compound; case; method; quadrupole coupling eQVzz/h of ¹¹B [MHz]; field-gradient asymmetry η; net spin on the atom (in its Voronoi cell) [electrons]; net s spin on the atom (in its PAW sphere) [electrons]; net p spin on the atom (in its PAW sphere) [electrons]
c-boron nitride; (Si_B + Mg_B) complex, charge +1, spin 1/2, about Cs symmetry, nucleus: B with 4 N at 1.53 to 1.56 Å, 1.53 Å from the atom with the most spin, mean of 2 alike; hybrid DFT (HSE06); 0.44; 0.33; -0.005; -0.004; -0.008